Calculated properties

When Zr6In2N (space group Fm-3m) is calculated with r2SCAN (remark: the magnetic order is undecided), the highest magnetic moment on any atom is 0.06 μ_B, the μ_0M_s is 0.06 T, the abs((N_↑ − N_↓)/(N_↑ + N_↓)) at E_F is 68 % and the energy of the lowest non-ferromagnetic order relative to the ferromagnetic state is 3 meV per magnetic atom.
We ran HSE06+D3 on tetragonal CdGeIn2N4 (space group I-42m) and found that its computed direct gap E_g^dir is 1.30 eV, its density is 7.04 g cm⁻³ and its energy above the convex hull of competing phases is 35 meV atom⁻¹.
We ran Boltzmann equation in r2SCAN+rVV10 on hexagonal As2Ba3P (space group P-62m) and found that its proportion of κ_L due to wave-like phonon tunnelling at 300 K (Boltzmann equation, r2SCAN) is 4.74 %, its κ_L,max/κ_L,min at 300 K (r2SCAN, BTE) is 1.01, its 300 K lattice thermal conductivity (LTC) in the lowest-κ direction from r2SCAN Boltzmann transport calculations is 2.57 W/m·K, its r2SCAN Boltzmann-equation mean phonon linewidth relative to frequency at 300 K is 2.13 % and its isotropic average of the lattice thermal conductivity tensor at 300 K (Boltzmann transport, r2SCAN meta-GGA) is 2.58 W/m·K.
When orthorhombic Pt2ScSi (space group Cmcm) is calculated with optB86b-vdW, the formation energy per atom is -1.15 eV/atom.
We ran r2SCANh on orthorhombic HgLiO4P (space group Pnma) and found that its computed direct gap E_g^dir is 3.06 eV, its density is 6.01 g cm⁻³ and its energy above the convex hull of competing phases is 36 meV atom⁻¹.
When orthorhombic SbScTe3 (space group Pnma) is calculated with HSE06, the computed direct gap E_g^dir is 1.19 eV and the computed band-gap energy (incl. SOC) is 0.96 eV.
When the (211) surface of V3Fe (space group Pm-3n) (no spin) is calculated with PBEsol, the workfunction is 4.21 eV.
We ran r2SCAN on a hexagonal AlCHfTa(0001) slab (space group P-6m2) and found that its surface energy is 2.10 J/m².
We ran r2SCAN+rVV10 on 2H-WSe2 (space group P63/mmc) (temperature: 300) and found that its κ_L,c(300 K) from DFT (r2SCAN) + phonon BTE is 2.73 W/m·K. When it is measured, the thermal conductivity is 2 W/(m K) (along c, bulk).
When CdNbO3Cl (space group Pnma) is calculated with r2SCAN+rVV10, the magnetization M is 0.00 μ_B/atom.
When hexagonal GaMg7 (space group P-6m2) is calculated with r2SCAN, the density is 2.34 g cm⁻³, the energy above the convex hull of competing phases is 36 meV atom⁻¹, the cohesive energy per atom is 1.88 eV/atom and the electronic DOS g(E_F) is 0.35 per eV per atom.
When tetragonal Ag2S4W (space group I-42m) is calculated with TASK, the computed energy difference ΔE_g between the smallest direct and fundamental band gaps in TASK is 0.28 eV.
We ran r2SCAN on orthorhombic F4Ir (space group Fdd2) and found that its formation energy per atom is -1.58 eV/atom.
We ran r2SCAN on monoclinic AlO8RbTi3 (space group Cm) and found that its formation energy per atom is -3.19 eV/atom.
We ran r2SCAN+U on rhombohedral B4Cr3NdO12 (remark: without scattering by spins) and found that its κ_ph,a (300 K, r2SCAN+U BTE) is 8.07 W/m·K, its κ_lat,b (300 K, BTE, r²SCAN+U) is 8.07 W/m·K, its lattice thermal conductivity along the c axis at 300 K (BTE, r2SCAN+U) is 7.98 W/m·K, its r2SCAN+U Boltzmann-transport lattice thermal conductivity κ_l along the highest-κ direction at 300 K is 8.07 W/m·K and its κ_l,avg (300 K, isotopically pure, BTE, r²SCAN+U) is 8.16 W/m·K.
When PrTc4Si2 (space group Cmmm) is calculated with r2SCAN, the a* minus b* in the CIE L*a*b* colour space is 5.6.